{"compound": "calcium niobium boride (CaNbB₄)", "space_group": "P6/mmm", "method": "PBEsol", "D(E) averaged from about 0.2 eV below to about 0.2 eV above EF [states/eV per atom]": 0.312, "GH [GPa]": 189.9, "Young's modulus E in the Hill approximation [GPa]": 429.9, "c11 [GPa]": 509.8, "c12 [GPa]": 53.36, "c13 [GPa]": 69.62}
{"compound": "yttrium zinc germanide (Y₂Zn₆Ge₃)", "space_group": "P31m", "system": "neutral germanium self-interstitial (Geᵢ), cell size N_atoms = 33", "method": "EV93", "D(E) averaged from about 0.4 eV below to about 0.4 eV above EF [states/eV per atom]": 0.224}
{"compound": "Si₂Te₃", "space_group": "P3̄1m", "system": "nanosheet, 2L", "method": "r²SCAN+rVV10", "D(E) averaged from about 0.2 eV below to about 0.2 eV above EF [states/eV per atom]": 0.361}
{"compound": "calcium beryllium nitride (CaBe₂N₂)", "space_group": "I4/mcm", "method": "GW (G0W0@PBE)", "theoretical band gap [eV]": 3.68}
{"compound": "Ta₃Re₃S₁₁Cl", "space_group": "P1̄", "system": "far configuration", "method": "r²SCAN+D3(BJ)", "closest separation of the Cl atom pair [Å]": 4.824}
{"compound": "Sn₃GeS₃Se₅", "space_group": "P3m1", "system": "indium replacing tin (In_Sn) (site 2 of 3), 1-in-12 replacement", "method": "r²SCAN", "remark": "doubtful: it includes the strain energy of another functional's geometry", "energy of substitution [eV]": 0.32}
{"compound": "SrPo", "space_group": "Fm-3m", "system": "(001) surface, 6.8 Å film", "method": "PBEsol", "EA [eV]": 2.74}
{"compound": "NaSr₃Sb₂H(100)", "space_group": "Immm", "system": "7.1 Å thick", "method": "HSE06", "remark": "doubtful: the run may have ended in a false, metastable or unconverged electronic or spin state", "work function [eV]": 3.31}
{"compound": "InSiS₃", "space_group": "P3̄1m", "method": "r²SCAN+D3(BJ)", "formation energy [eV/atom]": -0.80}
{"compound": "Se", "space_group": "P212121", "system": "neutral Se interstitial, 32-atom cell", "method": "HSE06+D3(BJ)", "theoretical largest energy gap near the Fermi level [eV]": 2.051, "theoretical E_gap (HOMO-LUMO) [eV]": 2.051, "measured": "undoped Se (grey selenium): band gap = 1.8 eV (300 K)"}
{"compound": "intermetallic Sc₂HfIn₃(101)", "space_group": "P4/mmm", "system": "9.2 Å thick", "method": "HSE06", "work function [eV]": 3.65}
{"compound": "intermetallic Ba₂GaBi₅", "space_group": "I4mm", "method": "r²SCAN", "D(E) averaged from about 0.4 eV below to about 0.4 eV above EF [states/eV per atom]": 0.486}
{"compound": "cadmium zinc oxide (CdZnO₂)", "space_group": "Pna2₁", "method": "PBEsol", "remark": "doubtful: the gap is so narrow that the bands may be crossed or inverted", "theoretical band gap [eV]": 0.03}
{"compound": "intermetallic TiNb₅Ni₉", "space_group": "Cm", "method": "HSE06", "volume per atom [Å³ per atom]": 13.2}
{"compound": "Cu3AsSe4", "space_group": "I-42m", "system": "Cd substituting for Cu (site 1 of 2), 16.7% Cd", "method": "HSE06", "remark": "doubtful: the average over energy may be far from the value at the Fermi level itself, and can even change the other way", "D(E) averaged from about 0.4 eV below to about 0.4 eV above EF [states/eV per atom]": 0.205}
{"compound": "OsTlOCl₄", "space_group": "C2/m", "system": "nanosheet, 2L", "method": "LDA", "D(E) averaged from about 0.2 eV below to about 0.2 eV above EF [states/eV per atom]": 0.446}